Calculated properties

Calculations on Fe2AsSe3 [Pm] with r²SCAN yield an electrons per atom (filled shells, Se 4p) of 4.3 and a band centre from the Fermi level (filled shells, Se 4p) of -4.29 eV.
Calculations on La$_{8}$ZnIn$_{2}$ [C2/m] with r²SCAN (remark: metallic, and in good metals electrons carry most of the heat) yield a bulk over shear modulus of 2.86, a longitudinal sound speed of 2.80 km/s, a transverse sound speed of 1.37 km/s, a mean sound speed of 1.54 km/s, a Debye temperature of 143 K and a minimum lattice thermal conductivity of 0.30 W/(m K).
With r²SCAN+rVV10, we obtain for C$_{7}$H$_{4}$IN [P2$_{1}$/c] a mean Bader basin volume (C) of 10.9 Å³, a mean Bader basin volume (H) of 6.5 Å³, a mean Bader basin volume (N) of 22.9 Å³ and a mean Bader basin volume (I) of 43.5 Å³.
Calculations on CaVF$_{4}$ [I4$_{1}$md] with r²SCAN+U shifted to the HSE06 gap yield a refractive index at 589 nm (across c) of 1.48 and a refractive index at 589 nm (along c) of 1.51.
With r²SCAN, we obtain for ordered PdIn$_{0.75}$Ga$_{0.25}$ [P4/mmm] a mean Bader basin volume (Pd) of 18.1 Å³, a mean Bader basin volume (In) of 16.3 Å³ and a mean Bader basin volume (Ga) of 12.5 Å³.
With r²SCAN, we obtain for Ca$_{2}$PdAu [P2$_{1}$/m] an interband ε2 (0.5 eV) of 20, an interband ε2 (0.75 eV) of 17, an interband ε2 (1 eV) of 13, an interband ε2 (1.25 eV) of 15, an interband ε2 (1.5 eV) of 20 and an interband ε2 (2 eV) of 16.
Calculations on CaLa$_{2}$Cu [P4mm] with r²SCAN yield a unscreened plasma energy of free electrons of 3.59 eV, a least unscreened plasma energy over polarisations of 3.03 eV, a lowest plasmon of 10.05 eV, a plasmonic quality −ε1/ε2 at 633 nm of 0.70, a sunlight absorbed by an opaque piece of 33 % and a daylight through a 10 nm film of 30 %.
Calculations on BaZr$_{3}$Se$_{6}$ [P2$_{1}$/m] with r²SCAN+rVV10 yield a resistivity times mean free path along worst axis of 384 ×10⁻¹⁶ Ω m².